Simulation summary

Ga<sub>2</sub>La<sub>3</sub>Sr<sub>3</sub>O<sub>10</sub> in Fmm2, no. 42
functional: GGA-PBEsol
mean density of states in a window of roughly ±0.4 eV centred on E<sub>F</sub>: 0.234 states/eV per atom

Mo<sub>5</sub>WN<sub>6</sub> in C2/m, no. 12
functional: optB88-vdW
mean density of states in a window of roughly ±0.4 eV centred on E<sub>F</sub>: 0.484 states/eV per atom

Ga<sub>3</sub>N<sub>2</sub>P in P3m1, no. 156, (0001) in-plane biaxial strain of +1.2%
functional: LDA
mean density of states in a window of roughly ±0.4 eV centred on E<sub>F</sub>: 0.045 states/eV per atom

Fe3Co4Ni2Ge3 in P-3m1, on the lattice of Fe3Co4Ni2Si3
functional: LDA
mean density of states in a window of roughly ±0.4 eV centred on E<sub>F</sub>: 1.087 states/eV per atom
spin polarisation in the vicinity of the Fermi level: -53.96 %
max. atomic spin moment m<sub>s</sub>: 2.601 Bohr magnetons